Computed values

4H-CSi, C-site vacancy neighboring a Sc-on-Si substitution, 4H polytype, charge 0, spin 1/2, on the hexagonal site of C and the quasi-cubic site of Si, about Cs symmetry, nucleus: C with 4 Si at 1.87 to 1.90 Å, 4.9 Å from the atom with the most spin, mean of 2 alike
functional: PBEsol on HSE06 geometries
A_iso(¹³C): 16.8 MHz
¹³C anisotropic hyperfine parameter b (A∥ = a + 2b): 2.78 MHz
spin-up minus spin-down electron count in the atom's Voronoi cell: 0.032 electrons

C (Fd-3m), Co on C's site, charge 0, spin 1/2, about C2v symmetry, nucleus: C with 4 C at 1.53 to 1.55 Å, 3.84 Å from the atom with the most spin, mean of 4 alike
functional: hybrid DFT (HSE06)
A_iso(¹³C): 7.70 MHz
¹³C anisotropic hyperfine parameter b (A∥ = a + 2b): 1.08 MHz
spin-up minus spin-down electron count in the atom's Voronoi cell: 0.007 electrons
s-orbital spin population in the atom's PAW sphere: 0.001 electrons
p-orbital spin population in the atom's PAW sphere: 0.004 electrons